At the RPBE level, the carbon interstitial complexed with a vacant osmium site (C_{i}–Vac_{Os}) in intermetallic OsAl [Pm-3m, #221] (remark: not checked against measurements) shows a formation energy relative to that of C's most stable site (extreme Os-rich limit, where a native defect costs no energy) of 1.62 eV, a formation energy relative to that of C's most stable site (extreme Al-rich limit, where a native defect costs no energy) of 0.64 eV and a formation energy relative to that of C's most stable site (chemical potentials midway between their two extremes) of 1.13 eV.